DFT results

Compound & Symmetry & Theory & Result \\
\hline
monoclinic C$_7$H$_{13}$Cl$_2$N$_3$O$_2$ & P2$_1$, #4 & r2SCAN+rVV10 & formation energy -0.4 eV per atom \\
TbTmCu2O2Se2 & P4mm & r²SCAN & energy separation between the two highest valence bands 0.00 eV \\